With DFT-PBEsol, we obtain for BaCaNI (Pmm2) (remark: without LO-TO splitting) a top optical phonon of 419 cm⁻¹.